| compound | space group | case | functional | remark | result |
|---|---|---|---|---|---|
| ZrSn3Se8 | #164 | nanosheet, 1L nanosheet | optB88-vdW | - | cleavage energy 0.37 J/m² |
| TaMo2ReS4Te4 | #6 | - | DFT-PBEsol | doubtful: it includes the strain energy of another functional's geometry | energy of mixing from Mo3ReS4Te4 and Ta3ReS4Te4 in the Pm structure -17.04 meV/atom |
| PtNiCuAl3 | #99 | neutral Al antisite on the Cu site, 24-atom supercell, elemental reference states | DFT-r2SCAN | - | formation energy 1.17 eV |
| gamma-TiAl | #123 | (110)-oriented surface, film 6.0 angstroms in thickness | DFT-PBE | - | density of states within about 0.2 eV of the Fermi level 1.314 states/eV per atom |
| ZrIn3N4 | #221 | - | PET-MAD-S 1.6 (machine-learned potential) | - | formation energy -0.37 eV per atom |
| Bi3SbTe6 | #6 | nanosheet, 2 ML | PBEsol+D3 | - | ionization energy 5.11 eV |
| Ga3AlP4 | #156 | - | DFT-HSE06 | - | calculated widest gap near the Fermi level 2.207 eV; calculated gap between filled and empty levels 2.207 eV |
| In2AlAs3 | #156 | (11-20)-oriented surface, film 8.5 angstroms in thickness | DFT-PBE | - | surface energy 0.48 J/m² |
| Mg2SnSiN4 | #7 | - | DFT-PBE | doubtful: it includes the strain energy of another functional's geometry | formation energy -0.80 eV per atom |
| TiNbO4 | #65 | (010)-oriented surface, film 3.4 angstroms in thickness | vdW-DF-C09 | - | surface energy 1.43 J/m² |
| W3MoB8 | P3m1 | neutral N interstitial, 48-atom cell, from the pure elements | DFT-PBE | - | formation energy 3.41 eV |
| NbCr2Ga | #40 | - | PET-OMat-S (machine-learned potential) | - | shear modulus (Hill average) 66.76 GPa; Young's modulus (Hill average) 174.1 GPa; highest zone-centre vibration of the computed cell 284.3 cm⁻¹; energy of mixing from Cr3Ga and Nb3Ga in the Pm-3n structure 61.90 meV/atom |
| LuGaAl2O6 | #146 | - | DFT-PBEsol | doubtful: it includes the strain energy of another functional's geometry | energy of mixing from LuAlO3 and GaAlO3 in the R32 structure -2.873 meV/atom |
| Bi | - | slab model of the (11-20) surface, ca. 14 Å thick, outermost bismuth exchanged for germanium | DFT-PBEsol | doubtful | density of states within about 0.2 eV of the Fermi level 0.262 states/eV per atom |
| Ca2Au2Pb | #127 | - | PBE+D3(BJ) | - | calculated band gap 0.00 eV |
| TaSi3C2Ge2 | Pm | B substituting for C (4-fold site), 25% B | DFT-PBE | - | lattice constant a 5.512 Å; lattice constant b 3.155 Å; lattice constant c 7.211 Å; mean distance from the doped site to its 4 nearest neighbours 1.950 Å; change in volume per atom 7.102 % |